optB88-vdW//rev-vdW-DF2 run on CHNH(ads) → CH(ads) + NH(ads) on Mo(321) (remark: the same calculation in rev-vdW-DF2 missed its lab check) finished: reaction barrier measured from the adsorbed reactant = 0.57 eV
RPBE//rev-vdW-DF2 run on NH3(a) → NH2(a) + H(a) on the Si-terminated (112) face of the tetragonal polymorph of MoSi2 finished: reaction barrier measured from the adsorbed reactant = 0.96 eV, apparent activation energy relative to the gas-phase reactant = 0.37 eV
r²SCAN+rVV10//rev-vdW-DF2 run on reaction Me-amd* → CH3NC(CH2)NCH3* + H* on Si-terminated CoSi2(111), Me-amd: N,N'-dimethylacetamidinate (remark: the same calculation in rev-vdW-DF2 missed its lab check) finished: reaction barrier measured from the adsorbed reactant = 0.85 eV
RPBE//rev-vdW-DF2 run on the reaction CHCHCHCHC* → CCHCHCHC* + H* on Al-terminated γ-TiAl(110) finished: reaction barrier measured from the adsorbed reactant = 0.38 eV
RPBE//rev-vdW-DF2 run on Ru(PF3)5* → Ru(PF3)4* + PF3* on Ru(0001) precovered with 7.5 O atoms/nm², lateral cell area: 1.59 nm² (remark: the reactant is unbound in this method, so this means little) finished: reaction barrier measured from the adsorbed reactant = 2.00 eV
r²SCAN+rVV10//rev-vdW-DF2 run on reaction Ir(C2H4)2(Cp)* → Ir(C2H4)2* + (Cp)* on Ir(111) (remark: the same calculation in rev-vdW-DF2 missed its lab check; the path may rise further; only an estimate, as no saddle converged) finished: reaction barrier measured from the adsorbed reactant = 0.61 eV, apparent activation energy relative to the gas-phase reactant = -0.79 eV
rev-vdW-DF2 run on splitting of surface-bound SiI3 into surface-bound SiI2 and one iodine adatom on the silicon/titanium-terminated (131) face of C54 TiSi2 (a-axis shortest, c-axis longest) (remark: this method missed its lab check; the path may rise further; the barrier may be far too high, as the path may not begin at the reactant's lowest pose; only an estimate, as no saddle converged; further bonds break past the saddle) finished: reaction barrier measured from the adsorbed reactant = 0.39 eV
RPBE//rev-vdW-DF2 run on fragmentation Ta(CH3)(NH3)Cl2(a) → Ta(NH3)Cl2(a) + CH3(a) on (10-11)-oriented ε-TaN with nitrogen termination finished: reaction barrier measured from the adsorbed reactant = 0.39 eV
rev-vdW-DF2 run on CCHCHCHCO(ads) → CHCHCHC(ads) + CO(ads) on Rh(111) (remark: this method missed its lab check) finished: reaction barrier measured from the adsorbed reactant = 0.70 eV
rev-vdW-DF2 run on reaction TiCp(NH)Cl* → TiCp(NH)* + Cl* on N/Ti-terminated TiN(100) (remark: this method missed its lab check) finished: reaction barrier measured from the adsorbed reactant = 1.09 eV
rev-vdW-DF2 run on the reaction CF2O* → CF2* + O* on Co(0001) (remark: this method missed its lab check) finished: reaction barrier measured from the adsorbed reactant = 0.64 eV, apparent activation energy relative to the gas-phase reactant = 0.14 eV
RPBE//rev-vdW-DF2 run on MoNCl* decomposition to MoN* + Cl* over Mo/N-terminated β-Mo2N(001) (remark: the saddle has no imaginary mode on a rigid slab) finished: reaction barrier measured from the adsorbed reactant = 1.03 eV
rev-vdW-DF2 run on dissociation step *B2 → 2 *B on the (110) facet of CoAl terminated by both Al and Co (remark: this method missed its lab check; the surface itself rearranges; the saddle has no imaginary mode on a rigid slab) finished: reaction barrier measured from the adsorbed reactant = 0.19 eV